First-principles data

Crystal, Space group, Theory, Average atomic basin volume of lanthanum from Bader analysis [Å^3], Average atomic basin volume of nickel from Bader analysis [Å^3], Average atomic basin volume of germanium from Bader analysis [Å^3], Average atomic basin volume of oxygen from Bader analysis [Å^3]
La2NiGeO6, C2/m, r2SCAN+U, 17.3, 8.3, 5.9, 11.5